Calculated properties

rhombohedral intermetallic Rh2PtNiAl4 [No. 166] by HISS => average DOS within approximately ±0.2 eV of the Fermi level 0.420 states/eV per atom
NiCuIn4 [P4/mmm], at 6 GPa by GGA-PBEsol => softest optical mode frequency at q = 0 (negative if unstable) 85.48 cm⁻¹
W2C [P-31m] by optPBE-vdW => E_form -0.04 eV atom⁻¹; vs experiment: W2C (phase not stated): formation enthalpy = -6.3 kcal/mol (298 K, combustion calorimetry)
hexagonal sodium zinc antimonide (NaZnSb) [No. 187] by TASK => calculated minimum direct energy gap 1.608 eV